Simulation summary

According to PBEsol, Se on the S site (site 1 of 3) in diindium trisulfide in I41/amd (1 in 24) has a substitution energy E_sub of 0.30 eV. At the PBEsol level, Li on the Si site in lutetium monosilicate in P21/c (1 in 4) shows a substitution energy E_sub of 9.29 eV. At the HSE06 level, Ge on the Si site (9-fold site) in BaRh6Si4 in P-6m2 (1 in 12) (remark: doubtful: it includes the strain energy of another functional's geometry) shows a substitution energy E_sub of 0.94 eV. According to r²SCAN+rVV10, Cl on the O site (next to 2 Bi and 1 In) in InBiO4 in P2/c (1 in 16) has a substitution energy E_sub of 1.65 eV.